Simulation summary

- intermetallic Au3AgZn4 (R-3m, rhombohedral): HSEsol mean density of states in a window of roughly ±0.4 eV centred on E_F 0.212 states/eV per atom
- C1 N4 Nb4 Ta1 (I4mm, tetragonal): HSEsol mean density of states in a window of roughly ±0.2 eV centred on E_F 0.325 states/eV per atom
- scandium tin antimonide Sc5Sn2Sb (I4/mcm, tetragonal), H_i^{0}, 32-atom cell, from the pure elements: PET-OMat-S (machine-learned potential) formation energy -1.00 eV
- intermetallic Co3GaAl3 (R-3m, rhombohedral): OFR2 mean density of states in a window of roughly ±0.4 eV centred on E_F 0.465 states/eV per atom, spin polarisation near the Fermi level 18.46 %, largest atomic spin magnetic moment 0.319 Bohr magnetons
- (1 1 0)-oriented intermetallic Pd5Zn6 surface (C2/m, monoclinic), 10.5 Å film: HSE06 hybrid DFT (remark: doubtful: it includes the strain energy of another functional's geometry) surface energy 1.18 J/m²
- NiIn2Te4 (C2): DFT (PBEsol) cell length a 8.406 Å, cell length b 11.94 Å, cell length c 5.913 Å, calculated density 6.274 g/cm3, mean NN distance 2.563 Å, mean Ni–neighbor distance (4 nearest neighbors) 2.457 Å
- (1 0 0)-oriented intermetallic Pd6CuZn2 surface (Fmmm, orthorhombic), 6.0 Å film: vdW-DF-cx mean density of states in a window of roughly ±0.2 eV centred on E_F 0.663 states/eV per atom
- (1 0 0)-oriented ordered HgSe0.5Te0.5 surface (Pmn2_1, orthorhombic), 9.0 Å film: HSE06 hybrid DFT theoretical lowest direct band-gap energy E_dir 1.311 eV
- TaW5 (C2/m), (100) surface, 4.8 Å film: DFT (PBEsol) mean density of states in a window of roughly ±0.2 eV centred on E_F 1.577 states/eV per atom
- (1 0 0)-oriented intermetallic SrMg2Rh2 surface (P4/mbm, tetragonal), 7.8 Å film: HSE06 hybrid DFT mean density of states in a window of roughly ±0.2 eV centred on E_F 0.407 states/eV per atom
- intermetallic Ti2AlSn (P4/mmm, tetragonal), Al_Sn^{0}, 32-atom cell: HSE06 hybrid DFT mean density of states in a window of roughly ±0.4 eV centred on E_F 0.485 states/eV per atom
- scheelite LiYF4: DFT-LDA (remark: doubtful: it includes the strain energy of another functional's geometry) ΔH_f -4.00 eV/atom
- intermetallic Ru4IrRhCo8 (Pm, monoclinic): r2SCAN meta-GGA (remark: doubtful: it includes the strain energy of another functional's geometry) ΔH_f 0.16 eV/atom
- hafnium tantalum selenide HfTaSe (P4/nmm, tetragonal): HSEsol mean density of states in a window of roughly ±0.4 eV centred on E_F 0.436 states/eV per atom
- (11-20)-oriented Al1 As4 B3 surface (R3m, rhombohedral), 3.5 Å film: SG4 (remark: doubtful: it includes the strain energy of another functional's geometry) surface energy 0.77 J/m²
- hafnium cobalt germanide Hf4Co7Ge6 (Im-3m, cubic), Nb_Co (6-fold site), 1 in 14: r2SCAN meta-GGA mean density of states in a window of roughly ±0.4 eV centred on E_F 0.478 states/eV per atom
- Ga2 In2 S1 Se3 (Fmm2, orthorhombic): HSE06 hybrid DFT theoretical energy band gap 0.29 eV
- intermetallic Ca3Mg2Ga (Cmmm, orthorhombic): DFT (PBEsol) (remark: without LO-TO splitting) top zone-centre optical mode 234 cm^-1
- Cd1 Hg3 S3 Se1 (Amm2, orthorhombic): WC (remark: doubtful: it includes the strain energy of another functional's geometry) ΔH_f -0.30 eV/atom
- (1 0 0)-oriented intermetallic Hf2ZrNi surface (Pnma, orthorhombic), 8.8 Å film: r2SCAN meta-GGA mean NN distance 2.516 Å, vertical distance between the film's topmost and bottommost nuclei 8.194 Å, shortest interatomic distance 2.430 Å
- vanadium cobalt germanide VCoGe (Pnma, orthorhombic), (0 1 0) face, 5.5 Å film: DFT (PBEsol) net magnetic moment μ 0.25 μB/atom
- intermetallic Pt3AgCu8, (001)-cut slab, about 13 Å thick ({111} on the underlying cubic axes), with Ir for the outermost Cu: DFT (PBEsol) (remark: doubtful: the cells may differ in a second way, such as a distortion that only some of them made, so their differences needn't come from the stated change) mean density of states in a window of roughly ±0.2 eV centred on E_F 0.702 states/eV per atom
- (1 0 0)-oriented intermetallic RuIrCu surface (P4/nmm, tetragonal), 10.7 Å film: r2SCAN+D3(BJ)-ATM mean density of states in a window of roughly ±0.2 eV centred on E_F 0.892 states/eV per atom
- MnAsSe (P21/c), (001) surface, 5.3 Å film: HISS net magnetic moment μ 1.22 μB/atom